Simulation summary

With r2SCAN + spin-orbit coupling, we obtain for Nb3O7F (space group Cmmm) a spin-splitting energy ΔE (VB) of 0.00 meV, an α (VB spin splitting) of 0.00 eV Å, a spin-splitting energy ΔE (CB) of 0.00 meV and a conduction-band spin-splitting coefficient α of 0.00 eV Å. Calculations on Sr4Sb2O9 (space group P21/c) with r2SCAN + spin-orbit coupling yield a spin-splitting energy ΔE (VB) of 0.00 meV, an α (VB spin splitting) of 0.00 eV Å, a spin-splitting energy ΔE (CB) of 0.00 meV and a conduction-band spin-splitting coefficient α of 0.00 eV Å. With r2SCAN + spin-orbit coupling, we obtain for Ba2ZrTiO6 (space group Fm-3m) a spin-splitting energy ΔE (VB) of 0.00 meV, an α (VB spin splitting) of 0.00 eV Å, a CB split-off energy of 0.039 eV, a spin-splitting energy ΔE (CB) of 0.00 meV and a conduction-band spin-splitting coefficient α of 0.00 eV Å. Calculations on BiScO3 (space group R-3) with r2SCAN + spin-orbit coupling yield a spin-splitting energy ΔE (VB) of 0.00 meV, an α (VB spin splitting) of 0.00 eV Å, a spin-splitting energy ΔE (CB) of 0.00 meV and a conduction-band spin-splitting coefficient α of 0.00 eV Å. With r2SCAN + spin-orbit coupling, we obtain for pyrite PtP2 a spin-splitting energy ΔE (VB) of 0.00 meV, an α (VB spin splitting) of 0.00 eV Å, a spin-splitting energy ΔE (CB) of 0.00 meV and a conduction-band spin-splitting coefficient α of 0.00 eV Å. With r2SCAN + spin-orbit coupling, we obtain for C12H16O2 (space group P21/c) a spin-splitting energy ΔE (VB) of 0.00 meV, an α (VB spin splitting) of 0.00 eV Å, a spin-splitting energy ΔE (CB) of 0.00 meV and a conduction-band spin-splitting coefficient α of 0.00 eV Å. With r2SCAN + spin-orbit coupling, we obtain for Ag2CdGeTeSe3 (space group Cm) a spin-splitting energy ΔE (VB) of 21 meV, an α (VB spin splitting) of 1.5 eV Å, a spin-splitting energy ΔE (CB) of 20 meV and a conduction-band spin-splitting coefficient α of 1.5 eV Å. With r2SCAN + spin-orbit coupling, we obtain for LiBC4O8 (space group Pnma) a spin-splitting energy ΔE (VB) of 0.00 meV, an α (VB spin splitting) of 0.00 eV Å, a spin-splitting energy ΔE (CB) of 0.00 meV and a conduction-band spin-splitting coefficient α of 0.00 eV Å.